Computed values

In₂O₃ (space group Ia-3) with 4.17% of the O atoms replaced by H (1.9×10²¹ cm⁻³), periodic array of neutral dopants, at the undoped r2SCAN lattice, no spin-orbit coupling | TASK on r2SCAN geometries (remark: not checked against measurements) | VBM energy of the doped crystal relative to the pristine VBM, after alignment at the host cores -0.048 eV | Bloch spectral weight of the VB edge 94 % | hydrogen character of the valence band edge 0.3 % | change in CBM energy due to doping, with the host atom cores as reference 0.291 eV | band-unfolding weight of the CBM state 90 % | atom-projected weight of H at the conduction band edge EC 4.2 %
SnO₂ (tetragonal, P42/mnm) with 1.04% F occupancy of the O site (5.7×10²⁰ cm⁻³), periodic array of neutral dopants, at the undoped r2SCAN lattice, no spin-orbit coupling | r2SCAN (remark: not checked against measurements) | VBM energy of the doped crystal relative to the pristine VBM, after alignment at the host cores -0.019 eV | Bloch spectral weight of the VB edge 97 % | fluorine character of the valence band edge 0.0 % | change in CBM energy due to doping, with the host atom cores as reference -0.057 eV | band-unfolding weight of the CBM state 99 % | atom-projected weight of F at the conduction band edge EC 0.2 %
heavily doped Si (Fd-3m) with Sn substituting for 1.85% of the host atoms (9.2×10²⁰ cm⁻³), periodic array of neutral dopants, at the undoped r2SCAN lattice, no spin-orbit coupling | LAK on r2SCAN geometries (remark: not checked against measurements) | VBM energy of the doped crystal relative to the pristine VBM, after alignment at the host cores 0.073 eV | Bloch spectral weight of the VB edge 94 % | tin character of the valence band edge 7.6 % | change in CBM energy due to doping, with the host atom cores as reference 0.003 eV | band-unfolding weight of the CBM state 99 % | atom-projected weight of Sn at the conduction band edge EC 2.4 %
R3m-phase InGaZnO₄ doped on the In site at Sn/(Sn + In) = 11.1 at.% (1.4×10²¹ Sn atoms/cm³), crystal with Ga and Zn in separate layers, periodic array of neutral dopants, at the undoped r2SCAN lattice, no spin-orbit coupling | TASK on r2SCAN geometries (remark: not checked against measurements) | VBM energy of the doped crystal relative to the pristine VBM, after alignment at the host cores 0.013 eV | Bloch spectral weight of the VB edge 99 % | tin character of the valence band edge 0.0 % | change in CBM energy due to doping, with the host atom cores as reference -0.180 eV | band-unfolding weight of the CBM state 98 % | atom-projected weight of Sn at the conduction band edge EC 4.6 %
monoclinic Ga₂O₃ (β phase, C2/m) with a substitutional H density of 6.3×10²⁰/cm³ (1.11% of the O lattice sites), periodic array of neutral dopants, site beside 3 Ga (1 of them tetrahedral), at the undoped r2SCAN lattice, site symmetry m, no spin-orbit coupling | LAK on r2SCAN geometries (remark: not checked against measurements; another form is close in energy, and other methods may prefer it) | VBM energy of the doped crystal relative to the pristine VBM, after alignment at the host cores -0.018 eV | Bloch spectral weight of the VB edge 95 % | hydrogen character of the valence band edge 0.0 % | change in CBM energy due to doping, with the host atom cores as reference 0.061 eV | band-unfolding weight of the CBM state 97 % | atom-projected weight of H at the conduction band edge EC 0.7 %
R3m-phase InGaZnO₄ doped on the Zn site at W/(W + Zn) = 11.1 at.% (1.4×10²¹ W atoms/cm³), crystal with Ga and Zn in separate layers, periodic array of neutral dopants, at the undoped r2SCAN lattice, site symmetry m, no spin-orbit coupling | LAK on r2SCAN geometries (remark: not checked against measurements) | VBM energy of the doped crystal relative to the pristine VBM, after alignment at the host cores -0.212 eV | Bloch spectral weight of the VB edge 61 % | tungsten character of the valence band edge 0.4 % | valence band edge spin splitting (minority minus majority) 0.006 eV | change in CBM energy due to doping, with the host atom cores as reference -0.060 eV | band-unfolding weight of the CBM state 99 %
Sb-substituted β-Ga₂O₃ (C2/m, Sb on Ga sites, Sb/(Sb+Ga) = 8.33 at.%, 3.2×10²¹ cm⁻³), periodic array of neutral dopants, site beside 6 O, at the undoped r2SCAN lattice, site symmetry m, no spin-orbit coupling | HSE06 on r2SCAN geometries (remark: not checked against measurements) | VBM energy of the doped crystal relative to the pristine VBM, after alignment at the host cores -0.040 eV | Bloch spectral weight of the VB edge 85 % | antimony character of the valence band edge 0.5 %
R3m InGaZnO₄ with Ti substituted for 4% of the Ga atoms (4.9×10²⁰ cm⁻³), crystal with Ga and Zn in separate layers, periodic array of neutral dopants, at the undoped r2SCAN lattice, no spin-orbit coupling | r2SCAN (remark: not checked against measurements) | VBM energy of the doped crystal relative to the pristine VBM, after alignment at the host cores -0.019 eV | Bloch spectral weight of the VB edge 96 % | titanium character of the valence band edge 0.1 % | change in CBM energy due to doping, with the host atom cores as reference 0.024 eV | band-unfolding weight of the CBM state 99 % | atom-projected weight of Ti at the conduction band edge EC 0.3 %
Si3Ge (P-4m2) with B on 1.56% of the Ge sites (1.9×10²⁰ cm⁻³), ordered alloy, periodic array of neutral dopants, at the undoped r2SCAN lattice, no spin-orbit coupling | r2SCAN (remark: not checked against measurements) | VBM energy of the doped crystal relative to the pristine VBM, after alignment at the host cores 0.020 eV | Bloch spectral weight of the VB edge 99 % | boron character of the valence band edge 0.7 % | change in CBM energy due to doping, with the host atom cores as reference 0.020 eV | band-unfolding weight of the CBM state 99 % | atom-projected weight of B at the conduction band edge EC 0.2 %
InGaZnO4 (R3m) with Y on 25% of the In sites (3.1×10²¹ cm⁻³), crystal with Ga and Zn in separate layers, periodic array of neutral dopants, at the undoped r2SCAN lattice, no spin-orbit coupling | TASK on r2SCAN geometries (remark: not checked against measurements) | VBM energy of the doped crystal relative to the pristine VBM, after alignment at the host cores -0.029 eV | Bloch spectral weight of the VB edge 99 % | yttrium character of the valence band edge 0.2 % | change in CBM energy due to doping, with the host atom cores as reference 0.297 eV | band-unfolding weight of the CBM state 91 % | atom-projected weight of Y at the conduction band edge EC 1.6 %
SnO₂ (tetragonal, P42/mnm) with 2.08% Zr occupancy of the Sn site (5.7×10²⁰ cm⁻³), periodic array of neutral dopants, at the undoped r2SCAN lattice, no spin-orbit coupling | LAK on r2SCAN geometries (remark: not checked against measurements) | VBM energy of the doped crystal relative to the pristine VBM, after alignment at the host cores -0.002 eV | Bloch spectral weight of the VB edge 100 % | zirconium character of the valence band edge 0.0 % | change in CBM energy due to doping, with the host atom cores as reference 0.087 eV | band-unfolding weight of the CBM state 97 % | atom-projected weight of Zr at the conduction band edge EC 0.3 %
InGaZnO4 (R3m) with Ge on 6.25% of the In sites (7.7×10²⁰ cm⁻³), crystal with Ga and Zn in separate layers, periodic array of neutral dopants, at the undoped r2SCAN lattice, no spin-orbit coupling | TASK on r2SCAN geometries (remark: not checked against measurements) | VBM energy of the doped crystal relative to the pristine VBM, after alignment at the host cores 0.004 eV | Bloch spectral weight of the VB edge 99 % | germanium character of the valence band edge 0.0 % | change in CBM energy due to doping, with the host atom cores as reference -0.134 eV | band-unfolding weight of the CBM state 98 % | atom-projected weight of Ge at the conduction band edge EC 2.7 %